Computed values

DFT (r2SCAN) run on Nb2CoB2 (Immm) finished: cell volume per atom = 11.1 Å³ per atom
r2SCAN+rVV10 run on Tl3Ac2BiS6 (C2/m) finished: cell volume per atom = 29.4 Å³ per atom